First-principles data

Y3Cu3Ga (space group C2/m) was studied in r2SCAN, where its lightness (L*) equals 81, its CIE a* equals -1, its b* coordinate in CIELAB colour space equals 18 and its C* value in CIELAB color space equals 18.
FeRhPt2 (space group Cmmm) was studied in r2SCAN, where its lightness (L*) equals 87, its CIE a* equals 0.00, its b* coordinate in CIELAB colour space equals 2 and its C* value in CIELAB color space equals 2.
Within r2SCAN+U, Cu3Co4O12 (space group Im-3) is found to have a lightness (L*) of 65, a CIE a* of -1, a b* coordinate in CIELAB colour space of 1 and a C* value in CIELAB color space of 1.
Y6C2NS3 (space group C2/m) was studied in r2SCAN, where its lightness (L*) equals 59, its CIE a* equals -1, its b* coordinate in CIELAB colour space equals 2 and its C* value in CIELAB color space equals 3.
Ti2Co3Pt3 (space group Pmmm) was studied in r2SCAN, where its lightness (L*) equals 85, its CIE a* equals 0.00, its b* coordinate in CIELAB colour space equals 1 and its C* value in CIELAB color space equals 1.
Ca3Ni6Zn2 (space group Im-3m) was studied in r2SCAN, where its lightness (L*) equals 81, its CIE a* equals -2, its b* coordinate in CIELAB colour space equals 1 and its C* value in CIELAB color space equals 2.
Sc2RuCu (space group Fm-3m) was studied in r2SCAN, where its lightness (L*) equals 75, its CIE a* equals 1, its b* coordinate in CIELAB colour space equals 5 and its C* value in CIELAB color space equals 5.
Within r2SCAN, Zr2ZnSb3 (space group P-4m2) is found to have a lightness (L*) of 71, a CIE a* of 2, a b* coordinate in CIELAB colour space of -5 and a C* value in CIELAB color space of 5.
Tl8Bi (space group I4/mmm) was studied in r2SCAN, where its lightness (L*) equals 88, its CIE a* equals 1, its b* coordinate in CIELAB colour space equals 0.00 and its C* value in CIELAB color space equals 1.
Within r2SCAN, Sc4Ni3Pt2 (space group C2/m) is found to have a lightness (L*) of 74, a CIE a* of 1, a b* coordinate in CIELAB colour space of 0.00 and a C* value in CIELAB color space of 1.
Within r2SCAN, Sc3RuRh2Ga3 (space group P-62m) is found to have a lightness (L*) of 73, a CIE a* of 0.00, a b* coordinate in CIELAB colour space of -3 and a C* value in CIELAB color space of 3.
Sc4Pd5Pt (space group C2/m) was studied in r2SCAN, where its lightness (L*) equals 75, its CIE a* equals -1, its b* coordinate in CIELAB colour space equals 8 and its C* value in CIELAB color space equals 8.